DFT results

DFT-r2SCAN predicts that a film with its surfaces parallel to the (11-20) planes of La2Al2Se (around 9 Å in thickness, indices relative to the ordered structure's axes, outermost La exchanged for Y) has a density of states within about 0.2 eV of the Fermi level of 0.585 states/eV per atom.
MVS predicts that a film with its surfaces parallel to the (11-20) planes of Sc4Pt2CuZn (thickness ≈ 9 Å, indexed as {110} in the underlying cubic cell) has a density of states within about 0.2 eV of the Fermi level of 0.747 states/eV per atom.